DFT results

DFT (r2SCAN) gives CoNi2Cu in P4/mmm an elastic constant (C11) of 353 GPa, an elastic constant (C12) of 71.3 GPa, an elastic constant (C13) of 168 GPa, an elastic constant (C33) of 278 GPa, an elastic constant (C44) of 133 GPa and an elastic constant (C66) of 39.4 GPa.
DFT (r2SCAN) predicts that CaScAsO in Pmma (remark: elastically unstable) has an elastic constant (C44) of -10.5 GPa, an elastic constant (C55) of 34.9 GPa and an elastic constant (C66) of 45.8 GPa.
r2SCAN+U gives Ni5O8 in C2/m an elastic constant (C44) of 115 GPa, an elastic constant (C55) of 54.9 GPa, an elastic constant (C66) of 61.2 GPa, an elastic constant (C15) of 44.4 GPa, an elastic constant (C25) of 4.2 GPa and an elastic constant (C35) of 4.5 GPa.
DFT (r2SCAN) predicts that ScMg<sub>2</sub>Pd<sub>2</sub>Zn<sub>2</sub> in C2/m has an elastic constant (C44) of 19.2 GPa, an elastic constant (C55) of 18.6 GPa, an elastic constant (C66) of 47.6 GPa, an elastic constant (C15) of -18.5 GPa, an elastic constant (C25) of 19.6 GPa and an elastic constant (C35) of -0.4 GPa.